{"compound": "two-atom system of uncharged Ga and Ta in free space", "system": "lowest-energy spin-unrestricted solution found", "method": "scalar-relativistic r2SCAN", "total spin squared ⟨S²⟩ at an interatomic distance of 1.4 Å": 2.02, "total spin squared ⟨S²⟩ at an interatomic distance of 1.5 Å": 2.02, "total spin squared ⟨S²⟩ at an interatomic distance of 1.6 Å": 2.03, "total spin squared ⟨S²⟩ at an interatomic distance of 1.8 Å": 2.05, "total spin squared ⟨S²⟩ at an interatomic distance of 2 Å": 6.07, "total spin squared ⟨S²⟩ at an interatomic distance of 2.2 Å": 12.01}
{"compound": "two-atom system of uncharged Pd and Lu in free space", "system": "lowest-energy spin-unrestricted solution found", "method": "scalar-relativistic r2SCAN", "total spin squared ⟨S²⟩ at an interatomic distance of 1.4 Å": 0.76, "total spin squared ⟨S²⟩ at an interatomic distance of 1.5 Å": 0.76, "total spin squared ⟨S²⟩ at an interatomic distance of 1.6 Å": 0.76, "total spin squared ⟨S²⟩ at an interatomic distance of 1.8 Å": 0.77, "total spin squared ⟨S²⟩ at an interatomic distance of 2 Å": 0.77, "total spin squared ⟨S²⟩ at an interatomic distance of 2.2 Å": 0.77}
{"compound": "two-atom system of uncharged Si and K in free space", "system": "lowest-energy spin-unrestricted solution found", "method": "scalar-relativistic r2SCAN", "total spin squared ⟨S²⟩ at an interatomic distance of 1 Å": 0.82, "total spin squared ⟨S²⟩ at an interatomic distance of 1.1 Å": 0.77, "total spin squared ⟨S²⟩ at an interatomic distance of 1.2 Å": 0.77, "total spin squared ⟨S²⟩ at an interatomic distance of 1.3 Å": 0.77, "total spin squared ⟨S²⟩ at an interatomic distance of 1.4 Å": 0.77, "total spin squared ⟨S²⟩ at an interatomic distance of 1.5 Å": 0.77}
{"compound": "two-atom system of uncharged Mo and Ba in free space", "system": "lowest-energy spin-unrestricted solution found", "method": "scalar-relativistic r2SCAN", "total spin squared ⟨S²⟩ at an interatomic distance of 1.4 Å": 2.00, "total spin squared ⟨S²⟩ at an interatomic distance of 1.5 Å": 1.01, "total spin squared ⟨S²⟩ at an interatomic distance of 1.6 Å": 1.00, "total spin squared ⟨S²⟩ at an interatomic distance of 1.8 Å": 1.01, "total spin squared ⟨S²⟩ at an interatomic distance of 2 Å": 1.01, "total spin squared ⟨S²⟩ at an interatomic distance of 2.2 Å": 6.03}
{"compound": "two-atom system of uncharged Cd and La in free space", "system": "lowest-energy spin-unrestricted solution found", "method": "scalar-relativistic r2SCAN", "total spin squared ⟨S²⟩ at an interatomic distance of 0.35 Å": 3.76, "total spin squared ⟨S²⟩ at an interatomic distance of 0.4 Å": 0.76, "total spin squared ⟨S²⟩ at an interatomic distance of 0.45 Å": 0.76, "total spin squared ⟨S²⟩ at an interatomic distance of 0.5 Å": 0.76, "total spin squared ⟨S²⟩ at an interatomic distance of 0.6 Å": 1.82, "total spin squared ⟨S²⟩ at an interatomic distance of 0.7 Å": 0.76}
{"compound": "an isolated pair of neutral Sr and Tc atoms", "system": "lowest electronic state found, spin-unrestricted", "method": "scalar-relativistic r2SCAN", "total spin squared ⟨S²⟩ at an interatomic distance of 2.2 Å": 4.05, "total spin squared ⟨S²⟩ at an interatomic distance of 2.4 Å": 4.18}
{"compound": "two-atom system of uncharged Mg and K in free space", "system": "lowest-energy spin-unrestricted solution found", "method": "scalar-relativistic r2SCAN", "total spin squared ⟨S²⟩ at an interatomic distance of 1.5 Å": 0.79, "total spin squared ⟨S²⟩ at an interatomic distance of 1.6 Å": 0.79, "total spin squared ⟨S²⟩ at an interatomic distance of 1.8 Å": 0.79, "total spin squared ⟨S²⟩ at an interatomic distance of 2 Å": 0.79, "total spin squared ⟨S²⟩ at an interatomic distance of 2.2 Å": 0.78, "total spin squared ⟨S²⟩ at an interatomic distance of 2.4 Å": 0.78}
{"compound": "an isolated pair of neutral I and Ta atoms", "system": "lowest electronic state found, spin-unrestricted", "method": "scalar-relativistic r2SCAN", "total spin squared ⟨S²⟩ at an interatomic distance of 1.5 Å": 1.01, "total spin squared ⟨S²⟩ at an interatomic distance of 1.6 Å": 1.01, "total spin squared ⟨S²⟩ at an interatomic distance of 1.8 Å": 1.01, "total spin squared ⟨S²⟩ at an interatomic distance of 2 Å": 1.01, "total spin squared ⟨S²⟩ at an interatomic distance of 2.2 Å": 6.02, "total spin squared ⟨S²⟩ at an interatomic distance of 2.4 Å": 6.02}
{"compound": "two-atom system of uncharged Ca and I in free space", "system": "lowest-energy spin-unrestricted solution found", "method": "scalar-relativistic r2SCAN", "total spin squared ⟨S²⟩ at an interatomic distance of 0.25 Å": 0.79, "total spin squared ⟨S²⟩ at an interatomic distance of 0.3 Å": 3.79, "total spin squared ⟨S²⟩ at an interatomic distance of 0.35 Å": 0.76, "total spin squared ⟨S²⟩ at an interatomic distance of 0.4 Å": 0.76, "total spin squared ⟨S²⟩ at an interatomic distance of 0.45 Å": 0.76, "total spin squared ⟨S²⟩ at an interatomic distance of 0.5 Å": 0.76}
{"compound": "an isolated pair of neutral As and Re atoms", "system": "lowest electronic state found, spin-unrestricted", "method": "scalar-relativistic r2SCAN", "total spin squared ⟨S²⟩ at an interatomic distance of 0.35 Å": 0.00, "total spin squared ⟨S²⟩ at an interatomic distance of 0.4 Å": 2.00, "total spin squared ⟨S²⟩ at an interatomic distance of 0.45 Å": 2.02, "total spin squared ⟨S²⟩ at an interatomic distance of 0.5 Å": 0.00, "total spin squared ⟨S²⟩ at an interatomic distance of 0.6 Å": 0.00, "total spin squared ⟨S²⟩ at an interatomic distance of 0.7 Å": 0.00}
{"compound": "two-atom system of uncharged Be and Te in free space", "system": "lowest-energy spin-unrestricted solution found", "method": "scalar-relativistic r2SCAN", "total spin squared ⟨S²⟩ at an interatomic distance of 1.5 Å": 0.00, "total spin squared ⟨S²⟩ at an interatomic distance of 1.6 Å": 0.00, "total spin squared ⟨S²⟩ at an interatomic distance of 1.8 Å": 0.00, "total spin squared ⟨S²⟩ at an interatomic distance of 2 Å": 0.00}
{"compound": "two-atom system of uncharged Sb and Re in free space", "system": "lowest-energy spin-unrestricted solution found", "method": "scalar-relativistic r2SCAN", "total spin squared ⟨S²⟩ at an interatomic distance of 0.9 Å": 0.00, "total spin squared ⟨S²⟩ at an interatomic distance of 1 Å": 0.00, "total spin squared ⟨S²⟩ at an interatomic distance of 1.1 Å": 0.00, "total spin squared ⟨S²⟩ at an interatomic distance of 1.2 Å": 0.00, "total spin squared ⟨S²⟩ at an interatomic distance of 1.3 Å": 0.00, "total spin squared ⟨S²⟩ at an interatomic distance of 1.4 Å": 0.00}
{"compound": "an isolated pair of neutral Fe and Lu atoms", "system": "lowest electronic state found, spin-unrestricted", "method": "scalar-relativistic r2SCAN", "total spin squared ⟨S²⟩ at an interatomic distance of 0.7 Å": 0.75, "total spin squared ⟨S²⟩ at an interatomic distance of 0.8 Å": 0.75, "total spin squared ⟨S²⟩ at an interatomic distance of 0.9 Å": 0.75, "total spin squared ⟨S²⟩ at an interatomic distance of 1 Å": 0.76, "total spin squared ⟨S²⟩ at an interatomic distance of 1.1 Å": 0.76, "total spin squared ⟨S²⟩ at an interatomic distance of 1.2 Å": 0.76}
{"compound": "two-atom system of uncharged Cl and La in free space", "system": "lowest-energy spin-unrestricted solution found", "method": "scalar-relativistic r2SCAN", "total spin squared ⟨S²⟩ at an interatomic distance of 0.6 Å": 0.00, "total spin squared ⟨S²⟩ at an interatomic distance of 0.7 Å": 0.00, "total spin squared ⟨S²⟩ at an interatomic distance of 0.8 Å": 0.47, "total spin squared ⟨S²⟩ at an interatomic distance of 0.9 Å": 0.00, "total spin squared ⟨S²⟩ at an interatomic distance of 1 Å": 6.01, "total spin squared ⟨S²⟩ at an interatomic distance of 1.1 Å": 6.01}
{"compound": "two-atom system of uncharged Br and Cs in free space", "system": "lowest-energy spin-unrestricted solution found", "method": "scalar-relativistic r2SCAN", "total spin squared ⟨S²⟩ at an interatomic distance of 2.2 Å": 0.00, "total spin squared ⟨S²⟩ at an interatomic distance of 2.4 Å": 0.00, "total spin squared ⟨S²⟩ at an interatomic distance of 2.6 Å": 0.00}
{"compound": "an isolated pair of neutral N and Y atoms", "system": "lowest electronic state found, spin-unrestricted", "method": "scalar-relativistic r2SCAN", "total spin squared ⟨S²⟩ at an interatomic distance of 1 Å": 0.06, "total spin squared ⟨S²⟩ at an interatomic distance of 1.1 Å": 0.00, "total spin squared ⟨S²⟩ at an interatomic distance of 1.2 Å": 0.00, "total spin squared ⟨S²⟩ at an interatomic distance of 1.3 Å": 0.00, "total spin squared ⟨S²⟩ at an interatomic distance of 1.4 Å": 0.00, "total spin squared ⟨S²⟩ at an interatomic distance of 1.5 Å": 0.00}